First-principles data

AsNa<sub>3</sub>PSbSr<sub>3</sub> (space group P-6); vdW-DF-cx (remark: doubtful: it includes the strain energy of another functional's geometry); enthalpy of mixing ΔH<sub>mix</sub> from the P-62m end members Na<sub>3</sub>Sr<sub>3</sub>P<sub>2</sub>Sb and Na<sub>3</sub>Sr<sub>3</sub>As<sub>2</sub>Sb: 0.718 meV atom⁻¹